Computed values

low-density a-InGaZnO4 (ρ = 5.53 g/cm³), O atom (bonded to 1 In and 2 Zn; 3.40 Å from the defect) at an O vacancy holding one H (charge -1; as H on metal; the missing O was bonded to 2 In, 1 Ga and 1 Zn; nearest metals Zn at 1.6 Å, In at 2.0 Å, In at 2.7 Å, Ga at 3.3 Å and Zn at 3.4 Å) by r2SCAN (remark: not checked against measurements; a learned potential made the glass; metals trap two of the electrons, and in HSE06 such forms are almost never as stable as charge +1; includes a lasting rearrangement of the glass; without the cell's charged background, about 0.2 eV higher per unit of positive charge; with the core hole its sign may differ) -> initial-state oxygen 1s core-electron binding energy minus its mean value in the film without defects -0.46 eV, ΔEB(O 1s, initial state) with respect to the same site in the defect-free cell -0.52 eV